First-principles data

compound & symmetry & case & functional & result \\
\hline
Ti$_{3}$Nb$_{2}$ & I4/mmm & neutral interstitial hydrogen, periodic cell with 25 atoms & HSE06 & electronic density of states near the Fermi level (within about 0.4 eV) 1.052 states/eV per atom \\
CaLa$_{2}$Ag$_{5}$Au & Amm2 & - & PBEsol & ΔH$_{f}$ -0.34 eV atom⁻¹ \\